{"compound": "Ca2CoCuO4", "space_group": "Cmmm", "method": "r2SCAN", "remark": "doubtful: the cell and its end members may not have kept one structure", "ΔE_mix vs. Cmmm CaCuO2 and Cmmm CaCoO2 [meV/atom]": -21.64}